| formula | method | elastic tensor component C$_{13}$ [GPa] | elastic tensor component C$_{33}$ [GPa] | elastic tensor component C$_{44}$ [GPa] | Hill-averaged Poisson ratio | v$_{L}$ (polycrystal) [km/s] | transverse acoustic velocity v$_{T}$ in polycrystalline form [km/s] |
|---|---|---|---|---|---|---|---|
| WC-type AsTa | optB88-vdW | 134.3 | 341.0 | 172.6 | 0.244 | 5.053 | 2.939 |